First-principles data

NiRh7Pd2 (C2, #5), +0.8% biaxial strain in the (001) plane by r²SCAN -> density of states within about 0.2 eV of the Fermi level 1.365 states/eV per atom, spin polarisation near the Fermi level -2.95 %, largest spin moment on one atom 0.983 μB